DFT results

KNb2O6Sc in No. 121
functional: LAK
density of states within about 0.2 eV of the Fermi energy: 0.614 states/eV per atom

O3SnZn in No. 127
functional: MACE-MPA-0 (machine-learned potential)
lowest zone-center optical phonon frequency (negative if imaginary): -175.4 1/cm